Calculated properties

With GGA-PBEsol, we obtain for monoclinic Au2CdSnSeSTe2 (Cm) a formation energy from the elements of -0.14 eV/atom.

Calculations on rhombohedral Nb2Mn3Ge (R-3m) with GGA-PBEsol yield a calculated band gap Eg of 0.00 eV.

Calculations on orthorhombic CuPt4 (Fmmm) with r²SCAN yield a volume of 14.6 Å3/atom.

Calculations on rhombohedral YAl3O6 (R3) (+2.25% uniaxial strain along [0001]) with WC yield a ΔE vs. the undeformed cell of 4.045 meV atom⁻¹ and a uniaxial stress (+ tensile, − compressive) of 5.908 GPa.